Computed values

Calculations on a C atom (bonded to 2 H, C and Zn; C-C 1.53 Å, C-Zn 1.92 Å) of intact adsorbed ZnEt2 on F-terminated m-HfO2(-111) (18.3 F nm⁻²) (adsorbed at an areal density of 0.76/nm²) with r²SCAN on r²SCAN+rVV10 geometries (remark: the surface is metastable, as it has a lower form; a bond of the surface opens) yield a Bader charge of C (ground state) of -0.31 e, a Bader charge of C (with the core hole, counting its charge) of -1.14 e and an adsorbate's gain of Bader electrons with the core hole (which overstates the charge transfer) of 0.08.
Calculations on C diffusing interstitially in Mo3Si in Pm-3n, no. 223 (highest saddle point along the three-dimensional migration path, C adjacent to 4 Mo and 1 Si) with r2SCAN meta-GGA yield a Bader charge of C of -1.60 e and a Bader volume of C of 9.6 Å³.
Calculations on a C atom (in C5H9O2; bonded to 3 H and C; one of 2 alike) of reacted acetylacetone (enol) (turned into C5H9O2 (with H from the slab, on Si)) on α-cristobalite SiO2(101) containing 4.9 Si–H bonds per nm² (adsorbed at an areal density of 0.61/nm²) with r²SCAN on r²SCAN+rVV10 geometries (remark: other products may be lower) yield a Bader charge of C (ground state) of 0.01 e, a Bader charge of C (with the core hole, counting its charge) of -1.09 e and an adsorbate's gain of Bader electrons with the core hole (which overstates the charge transfer) of 0.06.
Calculations on a C atom (in C4H10NSi; bonded to 2 H and Si, and to 3 Ti of the surface) of reacted SiMe2(NMe2)2 (split into C4H10NSi (on Ti), 2 × H (on Ti) and C2H6N (on Ti)) on clean (0001) surface of titanium (adsorbed at an areal density of 0.84/nm²) with r²SCAN on r²SCAN+rVV10 geometries (remark: other products may be lower) yield a Bader charge of C (ground state) of -1.36 e, a Bader charge of C (with the core hole, counting its charge) of -1.66 e and an adsorbate's gain of Bader electrons with the core hole (which overstates the charge transfer) of 0.66.
With r²SCAN on r²SCAN+rVV10 geometries, we obtain for a C atom (in C8H22N2Si; bonded to 3 H and C; C-C 1.53 Å) of reacted SiH2(NHtBu)2 (turned into C8H23N2Si (with H from the slab, on Ru)) on Ru(0001) fully covered with fcc-site H (adsorbed at an areal density of 0.63/nm²) (remark: other products may be lower; the hole is probably overscreened in this small cell) a Bader charge of C (with the core hole, counting its charge) of -1.11 e and an adsorbate's gain of Bader electrons with the core hole (which overstates the charge transfer) of 0.34.
Calculations on a C atom (in CH3; bonded to 3 H, and to Si of the surface) of reacted AlMe3 (split into C2H7AlO (with OH from the slab, with no bond to the surface) and CH3 (on Si)) on Si0.5Ge0.5(100) with Si–OH and Ge–H on every dimer, alternating sides along the dimer row (adsorbed at an areal density of 0.82/nm²) with r²SCAN on r²SCAN+rVV10 geometries (remark: one random arrangement of the alloy; other products may be lower) yield a Bader charge of C (ground state) of -0.68 e, a Bader charge of C (with the core hole, counting its charge) of -1.40 e and an adsorbate's gain of Bader electrons with the core hole (which overstates the charge transfer) of 0.27.
Calculations on a C atom (bonded to H and 2 C; one of 3 alike) of intact adsorbed pyridine on F- and NH-terminated amorphous Si3N4 (4.3 and 4.3 per nm², respectively) (adsorbed at an areal density of 0.86/nm²) with r²SCAN on r²SCAN+rVV10 geometries (remark: one small patch, and a learned potential made the glass; the surface is metastable, as it has a lower form; less sure, as electrons probably drifted into a level that the hole pulls down) yield a Bader charge of C (with the core hole, counting its charge) of -1.22 e and an adsorbate's gain of Bader electrons with the core hole (which overstates the charge transfer) of 0.24.
With r²SCAN on r²SCAN+rVV10 geometries, we obtain for a surface C atom (bonded to 3 C, and to N of the adsorbate; 0.1 Å above the adsorbate-free surface's top heavy atom) beside reacted Hf(NMe2)4 (split into C8H23HfN4 (on C) and H (on C)) on diamond(100)-2×1, clean, symmetric-dimer model (adsorbed at an areal density of 0.99/nm²) (remark: other products may be lower) a Bader charge of C (ground state) of 0.28 e and a Bader charge of C (with the core hole, counting its charge) of -0.65 e.
Calculations on a C atom (bonded to H and 2 C; one of 3 alike) of intact adsorbed pyridine on fluorinated hexagonal (wurtzite) ZnO(10-10) with a surface F density of 11.9 nm⁻² (adsorbed at an areal density of 0.75/nm²) with r²SCAN on r²SCAN+rVV10 geometries (remark: the surface is metastable, as it has a lower form; a bond of the surface opens) yield a Bader charge of C (ground state) of 0.04 e, a Bader charge of C (with the core hole, counting its charge) of -1.23 e, an adsorbate's gain of Bader electrons with the core hole (which overstates the charge transfer) of 0.11 and a range of the initial-state C 1s shifts over the like atoms (highest less lowest) of 0.31 eV.
With r²SCAN on r²SCAN+rVV10 geometries, we obtain for a C atom (bonded to 3 H and B, and to Ir of the surface; one of 3 alike) of intact adsorbed BMe3 on clean (111) surface of iridium (adsorbed at an areal density of 0.98/nm²) (remark: at best metastable, as a reacted form is lower) a Bader charge of C (ground state) of -0.70 e, a Bader charge of C (with the core hole, counting its charge) of -1.37 e and an adsorbate's gain of Bader electrons with the core hole (which overstates the charge transfer) of 0.58.
With r2SCAN meta-GGA, we obtain for a Si–C defect pair (Si(Hf)–C(O)) in ordered Hf0.5Zr0.5O2 in Pc, no. 7 (polar orthorhombic phase, Hf and Zr in alternate (001) planes, charge +2, on the O site with 2 Hf at 2.12 to 2.24 Å and 2 Zr at 2.15 to 2.26 Å, atom: C with 2 O at 1.45 to 1.50 Å, 1 Si at 1.87 Å and 2 Zr at 2.43 to 2.82 Å, part of the defect) a Bader charge of C (ground state) of -0.14 e.
With r2SCAN meta-GGA, we obtain for a Sc–P defect pair (Sc(Si)–P(C)) in 4H-SiC in P6_3mc, no. 186 (4H structure, net charge 0, at the C position with 4 Si atoms 1.89 Å away and the Si position with 4 C atoms 1.88 to 1.89 Å away) a Bader charge of C (mean over 2 atoms 4.9 Å from the defect's centre) of -2.74 e and a Bader charge of Si (one atom 5.5 Å from the defect's centre) of 2.71 e.